| Formula | Case | Functional | Net spin on all the B atoms [electrons] | Net spin on all the Mg atoms [electrons] | Net spin on all the N atoms [electrons] |
|---|---|---|---|---|---|
| hexagonal BN | Mg-vacancy pair ($\mathrm{Mg_{B}}$–$\mathrm{Va_{N}}$), at the measured lattice, charge -1, spin 1/2, about Cs symmetry | DD-PBE0 on HSE06 geometries | 0.75 | 0.09 | 0.16 |